Within r2SCAN, intergranular diffusion of Zn along the Σ5 (210)[001] symmetrical tilt boundary in fcc Cu (remark: this method missed its lab check) is found to have a vacancy-mediated migration barrier of substitutional Zn on Cu sites along [12̄0], as an Zn–vacancy pair of 0.53 eV and an activation energy for migration of the Zn interstitial or interstitialcy along [001] of 0.65 eV.